We ran LAK on r2SCAN geometries on an O atom (neighbours Ga at 1.77 Å (which has 4 O), Zn at 1.96 Å (4 O), Zn at 1.97 Å (4 O); 2.96 Å from the defect) at an O vacancy holding one H (charge +1; as H on metal; the missing O was bonded to 2 Ga and 1 Zn; nearest metals Ga at 1.8 Å, Zn at 2.0 Å, Ga at 2.7 Å, Zn at 3.1 Å and Zn at 3.6 Å) in underdense amorphous InGaZnO4 of density 5.24 g/cm³ (remark: such values missed their lab check; a learned potential made the glass; the sign means little, as η is near 1) and found that its nuclear quadrupole coupling constant C_Q of ¹⁷O is -4.33 MHz and its EFG asymmetry parameter η is 0.97.